Computed values

Zr4O4Te3S in R3 by MACE-MPA-0 (machine-learned potential) => average volume per atom 17 Å3/atom
ordered Sc$_{0.5}$In$_{0.5}$N in R$\bar{3}$m, No. 166 by PBEsol => average volume per atom 12 Å3/atom